rupture of the Si–O linkage of Si(CH3)3–OSi(OH)3 by aqueous H3PO4 accompanied by H3O⁺, as a cluster model of a silylated oxide or low-k film, microsolvated by 3 additional H2O, c(preassociated etchant) = 1 mol/L, direct path without an adduct by ωB97M-V/SMD//B3LYP-D4 (remark: this method missed its lab check) => electronic energy of the transition state relative to the separated reactants (Si-O forms, Si-O breaks and 2 H transfers) 23.0 kJ/mol